Simulation summary

[HSE06 hybrid DFT] baddeleyite-type hafnia, Ca(Hf)-Nb(Hf) pair, charge 0, spin 1/2, about C1 symmetry, nucleus: Nb with 7 O at 1.86 to 2.32 Å, part of the defect, 3.73 Å from the atom with the most spin (remark: not checked against measurements; this charge is never the stable one): quadrupole coupling eQVzz/h of ⁹³Nb = -74.0 MHz, field-gradient asymmetry η = 0.46